compound; symmetry; method; ΔH_mix relative to ScN (Fm-3m) and AlN (Fm-3m) [meV per atom]
ordered Sc0.75Al0.25N; Pm-3m; PET-OMAD-S (machine-learned potential); 126.3